Calculated properties

Within DFT (PBEsol), MnFeNi6 (P4/mmm) is found to have a D(E) averaged from about 0.2 eV below to about 0.2 eV above EF of 0.766 states/eV per atom, an electron spin polarization in an energy window around EF of -30.00 % and a maximum spin magnetic moment on a single atom of 3.108 μ_B.
Ge₃C (P4̄m2) (under uniaxial strain of +2% in the [100] direction) was studied in optB86b-vdW, where its D(E) averaged from about 0.2 eV below to about 0.2 eV above EF equals 0.135 states/eV per atom, its E(ε) − E(0) equals 2.476 meV/atom and its σ (uniaxial, tension positive) equals 2.401 GPa.
Within DFT-LDA, YPd₂Si₂ (I4/mmm) (in the YNi₂Si₂ lattice) is found to have a D(E) averaged from about 0.2 eV below to about 0.2 eV above EF of 0.433 states/eV per atom.
tungsten carbide (P6₃mc) (biaxial ε∥ = -2%, (0001) plane) was studied in r2SCAN meta-GGA, where its D(E) averaged from about 0.2 eV below to about 0.2 eV above EF equals 0.394 states/eV per atom, its E(ε) − E(0) equals 7.590 meV/atom and its average in-plane stress (σxx + σyy)/2 (tensile > 0) equals -4.957 GPa.